LAK ΔSCF on r2SCAN geometries run on TiN(001)/a-HfO2/TiN(001) stack with 5.2 extra O atoms per nm², Hf atom (bonded to 6 O at 1.98 to 2.21 Å; 2.1 Å from the defect's centre; 5.4 Å into the amorphous HfO2 from the electrode's outer plane) at an O vacancy (4.2 Å into the amorphous HfO2 from the electrode's outer plane) in a stack (remark: atoms' shifts narrowly missed their lab check; one small model of the interface; the stack has a lower, rebuilt form; includes a wider rearrangement of the stack; the shift's zero is unsure by a few tenths of an eV; the frozen core made Hf's shifts 21% too large in test molecules) finished: Hf 4f core-level shift (CLS) referenced to the average binding energy 3 to 5.5 Å from the metal in amorphous HfO2 with the defect absent = -0.15 eV
r2SCAN ΔSCF run on monoclinic HfO2 in P2_1/c, no. 14, B_Hf, charge -1, atom: Hf with 7 O at 2.00 to 2.30 Å and 1 B at 2.55 Å, 2.6 Å from the defect (remark: such values missed their lab check, which had only other elements; the frozen core may make Hf's shifts 10 to 20% too large) finished: change in hafnium 4f binding energy from its perfect-crystal value = 0.07 eV, initial-state Hf 4f binding-energy shift with respect to the pristine crystal = 0.07 eV, ΔE_B(Hf 4f) due to final-state effects (vs. the pristine host) = 0.00 eV
PBEsol ΔSCF on r2SCAN geometries run on HfZrO4 in Pc, no. 7, (Ga_Hf + H_i) complex, polar orthorhombic phase, Hf and Zr in alternate (001) planes, charge -2, atom: Hf with 1 H at 1.98 Å and 7 O at 2.06 to 2.47 Å, 2.0 Å from the defect (remark: such values missed their lab check, which had only other elements; the frozen core may make Hf's shifts 10 to 20% too large) finished: change in hafnium 4f binding energy from its perfect-crystal value = -0.44 eV
HSE06 ΔSCF run on HfO2 (monoclinic, (001) orientation) on SiO2 (amorphous), Hf atom (bonded to 2 H at 1.92 to 2.00 Å and 6 O at 2.09 to 2.57 Å; bonded to the added H; 1.3 Å into the monoclinic HfO2 from the interface) at an O vacancy with added 2 H (charge -2; 1.2 Å into the monoclinic HfO2 from the interface) in a stack (remark: atoms' shifts narrowly missed their lab check; one small model of the interface; the frozen core made Hf's shifts 21% too large in test molecules) finished: ΔE_B(Hf 4f) relative to the average inside defect-free monoclinic HfO2 = -1.94 eV